Computed values

Crystal  Space group  System  Functional  Result
rhombohedral ordered Mg<sub>0.5</sub>Cd<sub>0.5</sub>Te(11-20) surface  R3m  9.2 Å film  PBEsol  E<sub>surf</sub> 0.32 J m⁻²
monoclinic ordered BiSbS<sub>1.5</sub>Te<sub>1.5</sub>  Cm  nanosheet, 2 layers  LDA  valence band maximum below the vacuum level 5.27 eV